First-principles data

| crystal | theory | magnetic moment [μB/atom] |
|---|---|---|
| pyrochlore cadmium osmate | r2SCAN meta-GGA | 0.00 |